Within r2SCAN+rVV10, Co adatom on a free-standing 1H-WS2 monolayer with a V_S2 column vacancy (top and bottom S of the same column missing) (remark: this method missed its lab check) is found to have a binding energy (at its deepest site, against the free atom, positive if bound) of 3.39 eV, an energy relative to the free atom (at the transition state for passing through) of -0.86 eV, an energy relative to bulk Co (at its deepest site) of 1.50 eV, an energy relative to bulk Co (at the transition state for passing through) of 4.03 eV, an energy relative to an adatom on the pristine sheet (at its deepest site) of -1.25 eV and an energy relative to an adatom on the pristine sheet (at the transition state for passing through) of 1.28 eV.

Within transition-state theory on rev-vdW-DF2//r2SCAN+rVV10, the reaction O-[C3H9Si]* + Zr(NMe2)4 → O-Zr(NMe2)3* + [C3H9Si]NMe2 (Zr(NMe2)4 = tetrakis(dimethylamido)zirconium) at a full inhibitor layer of (dimethylamino)trimethylsilane (bound by SiMe3(NMe2) + H* → SiC3H9* + C2H7N; 2.8 per nm²) on OH-terminated amorphous SiO2 (4.1 OH nm⁻²) (1.45 nm² cell, gas at 10 Pa) (remark: not checked against measurements; one patch of a glass that a learned potential made; the slab has a lower form; with estimated vibrations) is found to have a log10 of the net rate per site in s⁻¹, ignoring competing reactions (150 °C) of -27.5, a log10 of the net rate per site in s⁻¹, ignoring competing reactions (250 °C) of -23.5 and a log10 of the net rate per site in s⁻¹, ignoring competing reactions (350 °C) of -20.7.

Ru migration by the vacancy mechanism in CoSi2 in Fm-3m (on Co's site, paired with a vacancy of Co, rich limits set by the pure elements or spontaneous vacancies, ignoring other compounds) was studied in optB86b-vdW on r2SCAN geometries (remark: the same calculation in r2SCAN missed its lab check; an upper bound; diffusion in real samples may be far faster), where its activation energy of diffusion with equilibrium vacancies (Co-rich) equals 4.13 eV and its activation energy of diffusion with equilibrium vacancies (Si-rich) equals 2.79 eV.

Within r2SCAN+rVV10, rock salt GaN with Zn on 4.17% of the cation sites and O on 4.17% of the anion sites (stress-free, one quasi-random Ga46Zn2N46O2 cell) (remark: this method missed its lab check) is found to have an energy relative to the wurtzite phase of 847.3 meV per formula unit.

gaseous TiH2F (name: fluorodihydridotitanium) was studied in PBE0-D3(BJ)//ωB97X-D3(BJ) (remark: not checked against measurements), where its vertical ionization energy equals 9.13 eV, its adiabatic ionization energy (the cation is rearranged) equals 7.47 eV, its vertical electron affinity equals 0.95 eV and its adiabatic electron affinity equals 1.17 eV.

Within r2SCAN+rVV10//rev-vdW-DF2, the reaction SiH2Br* → SiHBr* + H* on Si-terminated TaSi2(10-12) (remark: not checked against measurements; the surface itself rearranges) is found to have a reaction energy (each species adsorbed separately) of -0.37 eV.

Within r2SCAN, vacancy-assisted diffusion of substitutional Sb on Si sites in 4H-SiC in P63mc (path: the lowest for long-range travel within one plane, charge +1) (remark: a rival form or path lies close; not checked against measurements) is found to have a migration volume (positive if pressure raises the barrier) of 11.3 Å³.

Within LAK on r2SCAN geometries, an O atom (bonded to 1 In and 3 Zn; 3.25 Å from the defect) at an O vacancy (charge 0; the missing O was bonded to 2 In and 2 Zn; nearest metals In at 1.4 Å, Zn at 2.2 Å, Zn at 2.6 Å, Zn at 2.6 Å and In at 2.7 Å) in amorphous In-Ga-Zn oxide (In:Ga:Zn = 5:1:6) (remark: such values missed their lab check; a learned potential made the glass) is found to have a quadrupole coupling C_Q of ¹⁷O of 2.89 MHz.

Within r2SCAN+rVV10, atomic F adsorbed on bare GaP(110) (coverage 0.80 per nm²) is found to have a shortest bond from adsorbate F to surface Ga of 1.77 Å.

the gas-phase dissociative ionization e⁻ + CH3CO → CMe + O⁺ + 2 e⁻ (parent molecule: acetyl radical) was studied in B2GP-PLYP-D3(BJ)//ωB97X-D3(BJ) (remark: not checked against measurements), where its thermochemical threshold energy at 0 K equals 21.45 eV.

Within DD-PBE0 on r2SCAN+rVV10 geometries, rutile TiO2 ((110) film strained 50% of the way to the lattice of WO2, space group Imma) (remark: not checked against measurements) is found to have a calculated band gap of 3.2 eV.

Within r2SCAN-D4/SMD//B3LYP-D4 with no outer waters, the aqueous conversion of [Hg(C2H3O2)(H2O)3]⁺ (roughly trigonal bipyramidal, singlet, ligand bound by 2 carboxyl O) to [Hg(C2H3O2)(H2O)4]⁺ (square pyramidal, singlet, ligand bound by 1 carboxyl O) (balanced by liquid water; ligand, in any protonation state: acetate) (remark: not checked against measurements) is found to have a standard Gibbs energy change at 25 °C of 4.2 kJ/mol.